Relaxed structures from a DFT study of C at the Σ5 (210)[001] symmetric tilt grain boundary in fcc Ag

They can include metastable forms and reference structures, such as a clean host or a free molecule. Learned potentials proposed many of the starting structures, and made any amorphous part.

A periodic cell (Ag116), relaxed in r2SCAN with the first 14 atoms held:
116
Lattice="8.2101 0 0 0 9.1792 0 0 0 27.2499" pbc="T T T"
Ag 0.471 8.306 0.432
Ag 5.667 8.309 0.444
Ag 3.072 3.769 0.56
Ag 7.18 5.92 0.774
Ag 1.117 1.717 1.297
Ag 5.042 1.726 1.302
Ag 3.082 6.402 1.29
Ag 5.042 6.316 25.948
Ag 3.082 1.812 25.96
Ag 1.117 6.306 25.952
Ag 7.18 1.331 26.476
Ag 3.072 8.359 26.69
Ag 0.471 3.717 26.818
Ag 5.667 3.719 26.806
Ag 1 4.584 2.228
Ag 5.155 4.583 2.216
Ag 3.081 9.074 2.195
Ag 7.183 0.103 2.45
Ag 7.189 2.798 3.021
Ag 0.972 7.298 3.079
Ag 5.186 7.299 3.093
Ag 3.071 2.719 3.155
Ag 3.087 5.483 4.041
Ag 7.179 5.495 4.018
Ag 1.081 0.873 4.069
Ag 5.077 0.907 4.053
Ag 1.013 3.633 4.948
Ag 5.149 3.663 4.922
Ag 3.085 8.176 4.957
Ag 7.181 8.177 5.027
Ag 7.21 1.794 5.812
Ag 3.052 1.808 5.882
Ag 1.03 6.337 5.888
Ag 5.131 6.374 5.952
Ag 5.121 0.001 6.702
Ag 3.062 4.534 6.817
Ag 7.208 4.536 6.821
Ag 1.037 9.063 6.769
Ag 5.147 2.761 7.58
Ag 1.02 2.695 7.728
Ag 3.008 7.2 7.764
Ag 7.263 7.193 7.785
Ag 7.311 0.797 8.55
Ag 2.95 0.796 8.576
Ag 5.128 5.422 8.746
Ag 1.038 5.377 8.811
Ag 5.132 8.225 9.215
Ag 3.035 3.524 9.576
Ag 7.235 3.533 9.582
Ag 1.032 8.034 9.689
Ag 5.138 1.671 10.033
Ag 1.021 1.41 10.641
Ag 5.133 4.152 11.298
Ag 7.774 6.209 11.34
Ag 3.309 9.035 11.332
Ag 6.96 9.028 11.322
Ag 2.491 6.215 11.356
Ag 5.133 6.766 11.379
Ag 1.034 3.914 11.477
Ag 5.135 1.775 12.652
Ag 1.027 8.284 12.845
Ag 3.134 3.733 13.184
Ag 7.135 3.733 13.184
Ag 5.136 8.377 13.457
Ag 1.028 5.577 13.876
Ag 2.869 0.966 14.005
Ag 7.401 0.967 14.001
Ag 5.136 5.597 13.968
Ag 1.028 2.889 14.923
Ag 2.984 7.389 14.874
Ag 7.284 7.392 14.878
Ag 5.134 2.882 15.104
Ag 1.03 0.051 15.888
Ag 3.067 4.7 15.869
Ag 7.201 4.701 15.875
Ag 5.132 0.146 15.966
Ag 5.136 6.533 16.706
Ag 3.041 1.923 16.787
Ag 7.224 1.921 16.785
Ag 1.027 6.487 16.766
Ag 1.03 3.749 17.716
Ag 5.133 3.766 17.742
Ag 3.079 8.324 17.699
Ag 7.187 8.326 17.695
Ag 1.03 0.976 18.636
Ag 5.129 1.003 18.645
Ag 3.087 5.583 18.604
Ag 7.178 5.583 18.62
Ag 3.075 2.812 19.55
Ag 7.191 2.808 19.534
Ag 1.02 7.4 19.531
Ag 5.141 7.404 19.519
Ag 1.033 4.645 20.441
Ag 3.082 0.054 20.465
Ag 7.182 0.057 20.461
Ag 5.127 4.645 20.451
Ag 3.081 6.479 21.339
Ag 1.026 1.878 21.393
Ag 5.133 1.883 21.398
Ag 7.182 6.473 21.396
Ag 7.187 3.694 22.239
Ag 3.077 3.687 22.299
Ag 1.015 8.303 22.283
Ag 5.144 8.304 22.283
Ag 3.078 0.954 23.225
Ag 1.071 5.537 23.166
Ag 5.087 5.54 23.169
Ag 7.184 0.965 23.259
Ag 3.077 7.344 24.081
Ag 0.972 2.758 24.183
Ag 5.185 2.758 24.178
Ag 7.185 7.428 24.195
Ag 7.183 4.744 24.819
Ag 1.001 0.01 25.023
Ag 5.153 0.008 25.025
Ag 3.081 4.507 25.058

A slab (Ag116C), relaxed in r2SCAN with the first 14 atoms held:
117
Lattice="8.2101 0 0 0 9.1792 0 0 0 39.11" pbc="T T F"
Ag 3.078 1.824 18.269
Ag 1.123 6.32 18.259
Ag 5.03 6.319 18.262
Ag 7.179 1.344 18.791
Ag 3.076 8.377 19.001
Ag 0.474 3.728 19.126
Ag 5.678 3.731 19.127
Ag 0.474 8.318 19.984
Ag 5.678 8.321 19.983
Ag 3.076 3.787 20.109
Ag 7.179 5.934 20.319
Ag 5.03 1.729 20.848
Ag 3.078 6.414 20.842
Ag 1.123 1.731 20.851
Ag 3.085 0.962 6.456
Ag 7.178 0.956 6.454
Ag 5.132 5.546 6.47
Ag 5.131 2.798 7.217
Ag 1.026 2.743 7.26
Ag 3.095 7.37 7.257
Ag 7.169 7.371 7.251
Ag 5.131 0.018 8.113
Ag 3.028 4.598 8.061
Ag 7.234 4.6 8.069
Ag 1.028 9.156 8.094
Ag 1.024 6.426 8.987
Ag 3.083 1.881 9.081
Ag 7.177 1.88 9.078
Ag 5.136 6.454 9.077
Ag 1.026 3.71 9.956
Ag 5.13 3.705 9.975
Ag 3.063 8.291 9.984
Ag 7.198 8.294 9.977
Ag 1.027 0.938 10.905
Ag 5.127 0.932 10.899
Ag 3.069 5.525 10.864
Ag 7.19 5.524 10.882
Ag 3.073 2.767 11.816
Ag 7.188 2.764 11.805
Ag 1.018 7.357 11.807
Ag 5.138 7.358 11.803
Ag 7.183 0.023 12.749
Ag 1.03 4.601 12.715
Ag 5.125 4.604 12.719
Ag 3.078 0.022 12.754
Ag 3.077 6.446 13.62
Ag 1.025 1.851 13.686
Ag 5.13 1.854 13.677
Ag 7.183 6.438 13.674
Ag 7.181 3.672 14.522
Ag 3.078 3.661 14.575
Ag 1.014 8.279 14.572
Ag 5.139 8.278 14.564
Ag 3.078 0.941 15.522
Ag 7.18 0.952 15.544
Ag 1.069 5.518 15.452
Ag 5.085 5.521 15.455
Ag 3.075 7.336 16.377
Ag 0.965 2.752 16.481
Ag 5.187 2.752 16.484
Ag 7.181 7.416 16.479
Ag 7.179 4.739 17.118
Ag 0.995 0.01 17.32
Ag 5.154 0.006 17.317
Ag 3.077 4.507 17.341
Ag 0.996 4.604 21.788
Ag 5.154 4.596 21.794
Ag 3.076 9.098 21.767
Ag 7.181 0.158 21.991
Ag 7.181 2.833 22.619
Ag 0.966 7.347 22.626
Ag 5.186 7.343 22.626
Ag 3.077 2.751 22.732
Ag 3.079 5.538 23.588
Ag 7.18 5.547 23.573
Ag 1.07 0.935 23.658
Ag 5.084 0.936 23.658
Ag 1.012 3.697 24.532
Ag 5.143 3.695 24.542
Ag 3.078 8.261 24.54
Ag 7.181 8.27 24.578
Ag 7.185 1.858 25.437
Ag 1.03 6.451 25.428
Ag 5.128 6.45 25.432
Ag 3.077 1.864 25.489
Ag 3.076 4.618 26.346
Ag 1.027 0.017 26.398
Ag 5.129 0.02 26.402
Ag 7.183 4.618 26.367
Ag 1.018 2.785 27.292
Ag 5.138 2.782 27.299
Ag 3.079 7.359 27.308
Ag 7.186 7.36 27.297
Ag 3.072 0.947 28.236
Ag 7.19 0.949 28.23
Ag 1.021 5.54 28.206
Ag 5.128 5.531 28.211
Ag 3.068 3.723 29.114
Ag 7.194 3.722 29.131
Ag 1.036 8.302 29.149
Ag 5.13 8.304 29.143
Ag 5.137 1.883 30.019
Ag 7.167 6.477 30.028
Ag 1.029 1.865 30.079
Ag 3.084 6.485 30.06
Ag 3.033 0.036 31.033
Ag 7.247 0.082 31.034
Ag 1.036 4.575 31.002
Ag 5.124 4.592 31.006
Ag 3.079 2.786 31.845
Ag 7.195 2.774 31.857
Ag 1.111 7.367 31.958
Ag 5.031 7.417 32.001
C 7.18 7.447 32.178
Ag 5.111 1.023 32.65
Ag 7.182 5.398 32.731
Ag 3.079 5.516 32.684

A slab (Ag115C), relaxed in r2SCAN with the first 14 atoms held:
116
Lattice="8.2101 0 0 0 9.1792 0 0 0 39.11" pbc="T T F"
Ag 3.078 1.824 18.269
Ag 1.123 6.32 18.259
Ag 5.03 6.319 18.262
Ag 7.179 1.344 18.791
Ag 3.076 8.377 19.001
Ag 0.474 3.728 19.126
Ag 5.678 3.731 19.127
Ag 0.474 8.318 19.984
Ag 5.678 8.321 19.983
Ag 3.076 3.787 20.109
Ag 7.179 5.934 20.319
Ag 5.03 1.729 20.848
Ag 3.078 6.414 20.842
Ag 1.123 1.731 20.851
Ag 3.089 0.969 6.453
Ag 7.181 0.966 6.451
Ag 5.136 5.552 6.471
Ag 5.133 2.804 7.214
Ag 7.173 7.377 7.25
Ag 1.03 2.749 7.259
Ag 3.098 7.378 7.256
Ag 5.135 0.025 8.11
Ag 3.03 4.605 8.061
Ag 7.239 4.606 8.068
Ag 1.031 9.163 8.091
Ag 1.027 6.434 8.987
Ag 3.087 1.887 9.08
Ag 7.179 1.886 9.076
Ag 5.138 6.461 9.077
Ag 1.028 3.717 9.957
Ag 5.133 3.711 9.972
Ag 3.066 8.297 9.982
Ag 7.2 8.3 9.975
Ag 1.029 0.945 10.902
Ag 5.13 0.938 10.897
Ag 3.071 5.531 10.865
Ag 7.194 5.53 10.881
Ag 3.076 2.773 11.816
Ag 7.189 2.769 11.803
Ag 1.02 7.363 11.806
Ag 5.14 7.363 11.801
Ag 7.184 0.028 12.746
Ag 1.032 4.606 12.717
Ag 5.126 4.609 12.717
Ag 3.079 0.027 12.752
Ag 3.079 6.45 13.62
Ag 1.026 1.854 13.685
Ag 5.131 1.857 13.676
Ag 7.184 6.443 13.673
Ag 7.183 3.674 14.52
Ag 3.079 3.664 14.578
Ag 1.015 8.281 14.573
Ag 5.14 8.28 14.562
Ag 3.079 0.943 15.52
Ag 7.181 0.952 15.543
Ag 1.07 5.519 15.453
Ag 5.085 5.522 15.454
Ag 3.076 7.337 16.378
Ag 0.966 2.752 16.482
Ag 5.189 2.751 16.483
Ag 7.182 7.415 16.479
Ag 7.18 4.738 17.115
Ag 0.996 0.01 17.322
Ag 5.154 0.003 17.316
Ag 3.078 4.508 17.345
Ag 0.997 4.6 21.792
Ag 5.153 4.599 21.791
Ag 3.072 9.102 21.765
Ag 7.183 0.154 21.992
Ag 7.182 2.83 22.631
Ag 0.966 7.345 22.625
Ag 5.185 7.349 22.631
Ag 3.075 2.75 22.735
Ag 3.077 5.537 23.586
Ag 7.18 5.548 23.564
Ag 1.066 0.94 23.666
Ag 5.085 0.937 23.653
Ag 1.013 3.695 24.543
Ag 5.141 3.695 24.543
Ag 3.071 8.26 24.527
Ag 7.188 8.27 24.586
Ag 7.18 1.855 25.448
Ag 1.026 6.446 25.421
Ag 5.13 6.449 25.426
Ag 3.08 1.859 25.498
Ag 1.031 0.013 26.412
Ag 5.125 0.015 26.392
Ag 3.076 4.62 26.352
Ag 7.184 4.621 26.357
Ag 1.02 2.776 27.308
Ag 5.135 2.782 27.311
Ag 3.081 7.365 27.29
Ag 7.182 7.361 27.304
Ag 3.078 0.945 28.246
Ag 7.185 0.945 28.224
Ag 1.027 5.544 28.198
Ag 5.128 5.548 28.201
Ag 3.087 3.717 29.106
Ag 7.175 3.718 29.113
Ag 5.131 8.303 29.144
Ag 1.025 8.31 29.169
Ag 3.079 6.472 30.031
Ag 7.182 6.468 30.036
Ag 1.023 1.842 30.092
Ag 5.137 1.908 30.116
Ag 1.027 4.593 30.974
Ag 5.134 4.605 31.014
Ag 2.975 0.038 31.126
Ag 7.286 0.035 31.123
C 5.131 0.078 31.255
Ag 3.039 2.812 31.816
Ag 7.227 2.81 31.826
Ag 1.027 7.335 31.868
Ag 5.133 7.266 31.982
Ag 3.058 5.52 32.673
Ag 7.208 5.517 32.678

A slab (Ag115), relaxed in r2SCAN with the first 14 atoms held:
115
Lattice="8.2101 0 0 0 9.1792 0 0 0 39.11" pbc="T T F"
Ag 3.078 1.825 18.269
Ag 1.123 6.32 18.259
Ag 5.03 6.319 18.262
Ag 7.179 1.344 18.791
Ag 3.076 8.377 19.001
Ag 0.474 3.728 19.126
Ag 5.678 3.731 19.127
Ag 0.474 8.318 19.984
Ag 5.678 8.321 19.983
Ag 3.076 3.787 20.109
Ag 7.179 5.934 20.319
Ag 5.03 1.729 20.848
Ag 3.078 6.414 20.842
Ag 1.123 1.73 20.851
Ag 3.087 0.972 6.442
Ag 7.18 0.969 6.44
Ag 5.135 5.557 6.46
Ag 1.028 2.754 7.247
Ag 5.133 2.808 7.204
Ag 3.096 7.381 7.246
Ag 7.172 7.381 7.238
Ag 5.133 0.028 8.099
Ag 3.029 4.609 8.05
Ag 7.237 4.611 8.057
Ag 1.03 9.166 8.08
Ag 1.026 6.437 8.976
Ag 3.086 1.891 9.069
Ag 7.179 1.89 9.066
Ag 5.138 6.464 9.067
Ag 1.028 3.72 9.946
Ag 5.132 3.714 9.964
Ag 3.065 8.3 9.973
Ag 7.2 8.303 9.966
Ag 1.029 0.947 10.893
Ag 5.129 0.94 10.888
Ag 3.071 5.534 10.856
Ag 7.192 5.533 10.872
Ag 3.075 2.775 11.808
Ag 7.189 2.771 11.794
Ag 1.02 7.365 11.798
Ag 5.138 7.366 11.794
Ag 3.079 0.029 12.746
Ag 7.183 0.029 12.741
Ag 1.032 4.608 12.708
Ag 5.125 4.611 12.712
Ag 3.079 6.452 13.616
Ag 1.026 1.855 13.678
Ag 5.131 1.858 13.669
Ag 7.184 6.444 13.668
Ag 7.183 3.675 14.514
Ag 3.078 3.665 14.571
Ag 1.016 8.282 14.566
Ag 5.14 8.281 14.558
Ag 1.069 5.521 15.447
Ag 3.078 0.944 15.519
Ag 7.181 0.953 15.54
Ag 5.085 5.524 15.452
Ag 3.076 7.338 16.377
Ag 0.966 2.753 16.478
Ag 5.187 2.753 16.48
Ag 7.181 7.417 16.478
Ag 7.18 4.738 17.113
Ag 0.995 0.01 17.319
Ag 5.154 0.005 17.314
Ag 3.076 4.509 17.34
Ag 0.994 4.597 21.793
Ag 5.155 4.594 21.795
Ag 3.076 9.099 21.766
Ag 7.18 0.153 21.993
Ag 7.18 2.827 22.636
Ag 0.964 7.341 22.628
Ag 5.189 7.341 22.626
Ag 3.076 2.746 22.735
Ag 3.076 5.531 23.592
Ag 7.181 5.541 23.573
Ag 1.068 0.932 23.663
Ag 5.085 0.932 23.663
Ag 1.015 3.69 24.549
Ag 3.077 8.256 24.53
Ag 5.138 3.69 24.551
Ag 7.183 8.266 24.586
Ag 7.182 1.855 25.446
Ag 1.026 6.447 25.43
Ag 5.129 6.447 25.427
Ag 3.078 1.861 25.498
Ag 1.03 0.021 26.401
Ag 5.124 0.02 26.401
Ag 3.077 4.615 26.366
Ag 7.182 4.615 26.371
Ag 1.018 2.772 27.324
Ag 5.137 2.771 27.326
Ag 3.078 7.368 27.29
Ag 7.183 7.366 27.304
Ag 7.182 0.951 28.242
Ag 1.026 5.536 28.209
Ag 5.128 5.537 28.21
Ag 3.077 0.952 28.259
Ag 3.079 3.705 29.133
Ag 7.182 3.706 29.14
Ag 1.026 8.314 29.146
Ag 5.13 8.314 29.146
Ag 3.077 6.486 30.023
Ag 7.183 6.483 30.027
Ag 1.023 1.827 30.142
Ag 5.134 1.826 30.15
Ag 3.08 0.032 31.042
Ag 7.182 0.032 31.035
Ag 1.027 4.599 31.002
Ag 5.132 4.596 31.004
Ag 3.076 2.806 31.822
Ag 7.187 2.805 31.829
Ag 1.026 7.383 31.839
Ag 5.131 7.381 31.837
Ag 3.079 5.578 32.646
Ag 7.184 5.574 32.649

A slab (Ag116C), relaxed in r2SCAN with the first 14 atoms held:
117
Lattice="8.2101 0 0 0 9.1792 0 0 0 39.11" pbc="T T F"
Ag 3.078 1.824 18.269
Ag 1.123 6.32 18.259
Ag 5.03 6.319 18.262
Ag 7.179 1.344 18.791
Ag 3.076 8.377 19.001
Ag 0.474 3.728 19.126
Ag 5.678 3.731 19.127
Ag 0.474 8.318 19.984
Ag 5.678 8.321 19.983
Ag 3.076 3.787 20.109
Ag 7.179 5.934 20.319
Ag 5.03 1.729 20.848
Ag 3.078 6.414 20.842
Ag 1.123 1.731 20.851
Ag 3.103 0.949 6.411
Ag 7.159 0.947 6.41
Ag 5.128 5.642 6.377
Ag 1.027 2.675 7.111
Ag 5.13 2.795 7.166
Ag 7.146 7.422 7.245
Ag 3.113 7.42 7.251
C 1.023 4.651 7.9
Ag 3.144 4.615 7.98
Ag 7.113 4.621 7.983
Ag 1.027 0.023 8.08
Ag 5.13 0.04 8.112
Ag 1.02 6.519 8.991
Ag 3.085 1.882 9.066
Ag 7.173 1.885 9.062
Ag 5.134 6.476 9.07
Ag 1.025 3.703 9.975
Ag 5.128 3.716 9.953
Ag 3.06 8.313 9.997
Ag 7.198 8.319 9.991
Ag 1.025 0.956 10.907
Ag 5.126 0.951 10.903
Ag 3.074 5.534 10.865
Ag 7.185 5.534 10.881
Ag 3.075 2.77 11.819
Ag 7.185 2.768 11.803
Ag 1.016 7.373 11.807
Ag 5.136 7.366 11.799
Ag 1.03 4.606 12.721
Ag 5.123 4.605 12.704
Ag 3.079 0.03 12.758
Ag 7.179 0.031 12.753
Ag 3.075 6.45 13.612
Ag 1.026 1.856 13.684
Ag 5.129 1.858 13.684
Ag 7.184 6.443 13.665
Ag 7.178 3.679 14.521
Ag 3.082 3.672 14.577
Ag 1.015 8.286 14.573
Ag 5.14 8.284 14.561
Ag 5.087 5.532 15.448
Ag 3.077 0.948 15.524
Ag 7.18 0.959 15.548
Ag 1.068 5.526 15.458
Ag 3.077 7.34 16.375
Ag 0.967 2.759 16.476
Ag 5.188 2.755 16.486
Ag 7.182 7.42 16.48
Ag 7.178 4.742 17.117
Ag 0.996 0.014 17.323
Ag 5.153 0.006 17.314
Ag 3.079 4.511 17.343
Ag 0.996 4.596 21.79
Ag 5.154 4.595 21.793
Ag 3.074 9.097 21.766
Ag 7.181 0.149 21.994
Ag 7.181 2.826 22.632
Ag 0.966 7.34 22.629
Ag 5.188 7.341 22.626
Ag 3.077 2.747 22.733
Ag 3.079 5.532 23.589
Ag 7.181 5.541 23.569
Ag 1.07 0.929 23.66
Ag 5.085 0.931 23.654
Ag 1.016 3.691 24.54
Ag 5.141 3.69 24.547
Ag 3.079 8.252 24.533
Ag 7.183 8.263 24.59
Ag 7.184 1.852 25.439
Ag 1.027 6.442 25.425
Ag 5.131 6.446 25.434
Ag 3.079 1.86 25.49
Ag 1.033 0.015 26.397
Ag 5.126 0.019 26.392
Ag 3.08 4.616 26.359
Ag 7.184 4.616 26.365
Ag 1.021 2.772 27.306
Ag 5.14 2.774 27.309
Ag 3.076 7.362 27.294
Ag 7.191 7.358 27.308
Ag 3.072 0.94 28.247
Ag 7.193 0.94 28.23
Ag 1.03 5.533 28.208
Ag 5.131 5.527 28.214
Ag 3.066 3.706 29.13
Ag 7.201 3.709 29.137
Ag 5.133 8.299 29.137
Ag 1.029 8.306 29.158
Ag 5.139 1.87 30.035
Ag 3.087 6.476 30.031
Ag 7.181 6.475 30.036
Ag 1.027 1.843 30.125
Ag 7.238 0.016 31.044
Ag 1.032 4.573 31.019
Ag 5.135 4.614 31.001
Ag 3.032 0.014 31.051
Ag 3.1 2.787 31.854
Ag 7.173 2.787 31.861
Ag 1.03 7.338 31.854
Ag 5.135 7.393 31.896
Ag 5.137 0.961 32.643
Ag 3.089 5.558 32.658
Ag 7.183 5.552 32.661

A slab (Ag116C), relaxed in r2SCAN with the first 14 atoms held:
117
Lattice="8.2101 0 0 0 9.1792 0 0 0 39.11" pbc="T T F"
Ag 3.078 1.824 18.269
Ag 1.123 6.32 18.259
Ag 5.03 6.319 18.262
Ag 7.179 1.344 18.791
Ag 3.076 8.377 19.001
Ag 0.474 3.728 19.126
Ag 5.678 3.731 19.127
Ag 0.474 8.318 19.984
Ag 5.678 8.321 19.983
Ag 3.076 3.787 20.109
Ag 7.179 5.934 20.319
Ag 5.03 1.729 20.848
Ag 3.078 6.414 20.842
Ag 1.123 1.731 20.851
Ag 3.031 1.006 6.441
Ag 7.219 1.006 6.436
Ag 5.128 5.363 6.359
C 5.12 7.395 6.899
Ag 5.126 2.76 7.227
Ag 2.976 7.381 7.168
Ag 7.272 7.382 7.16
Ag 1.02 2.767 7.259
Ag 5.127 0.048 8.094
Ag 3.022 4.586 8.055
Ag 7.23 4.587 8.063
Ag 1.019 9.177 8.118
Ag 1.018 6.429 8.969
Ag 3.08 1.891 9.093
Ag 7.171 1.886 9.088
Ag 5.132 6.456 9.066
Ag 1.021 3.725 9.965
Ag 5.127 3.723 9.97
Ag 3.061 8.292 9.979
Ag 7.194 8.296 9.976
Ag 1.025 0.945 10.909
Ag 5.124 0.945 10.889
Ag 3.073 5.53 10.863
Ag 7.181 5.528 10.882
Ag 3.073 2.779 11.819
Ag 7.182 2.773 11.805
Ag 1.015 7.355 11.794
Ag 5.136 7.36 11.81
Ag 3.081 0.022 12.738
Ag 7.175 0.024 12.736
Ag 1.026 4.604 12.722
Ag 5.122 4.607 12.716
Ag 3.071 6.452 13.618
Ag 1.022 1.855 13.68
Ag 5.129 1.859 13.673
Ag 7.184 6.448 13.671
Ag 7.177 3.675 14.523
Ag 3.077 3.666 14.579
Ag 1.013 8.287 14.565
Ag 5.138 8.286 14.576
Ag 5.083 5.526 15.45
Ag 3.076 0.944 15.517
Ag 7.179 0.954 15.539
Ag 1.066 5.523 15.452
Ag 3.073 7.337 16.379
Ag 0.966 2.753 16.48
Ag 5.186 2.751 16.488
Ag 7.182 7.418 16.485
Ag 7.178 4.738 17.114
Ag 0.996 0.01 17.319
Ag 5.154 0.01 17.317
Ag 3.077 4.508 17.342
Ag 0.995 4.599 21.792
Ag 5.153 4.594 21.793
Ag 3.076 9.098 21.766
Ag 7.181 0.15 21.995
Ag 7.181 2.827 22.632
Ag 0.966 7.342 22.633
Ag 5.187 7.341 22.629
Ag 3.076 2.748 22.733
Ag 3.079 5.532 23.589
Ag 7.181 5.542 23.567
Ag 1.07 0.929 23.659
Ag 5.085 0.933 23.655
Ag 1.015 3.689 24.541
Ag 5.14 3.689 24.549
Ag 3.079 8.252 24.533
Ag 7.182 8.262 24.59
Ag 7.184 1.851 25.439
Ag 1.026 6.441 25.428
Ag 5.131 6.444 25.435
Ag 3.079 1.859 25.491
Ag 1.033 0.014 26.396
Ag 5.125 0.018 26.393
Ag 3.08 4.614 26.358
Ag 7.184 4.614 26.364
Ag 1.02 2.771 27.307
Ag 5.138 2.771 27.31
Ag 3.075 7.36 27.294
Ag 7.189 7.357 27.308
Ag 3.071 0.939 28.247
Ag 7.192 0.938 28.231
Ag 1.029 5.531 28.21
Ag 5.129 5.525 28.215
Ag 3.065 3.705 29.13
Ag 7.199 3.707 29.137
Ag 5.132 8.298 29.139
Ag 1.027 8.304 29.156
Ag 5.137 1.869 30.036
Ag 3.086 6.475 30.032
Ag 7.179 6.473 30.036
Ag 1.025 1.841 30.128
Ag 7.237 0.014 31.045
Ag 1.03 4.571 31.02
Ag 5.133 4.613 31.002
Ag 3.03 0.013 31.052
Ag 3.097 2.786 31.856
Ag 7.171 2.786 31.863
Ag 1.028 7.338 31.854
Ag 5.133 7.391 31.898
Ag 5.135 0.96 32.643
Ag 3.086 5.556 32.659
Ag 7.181 5.553 32.661
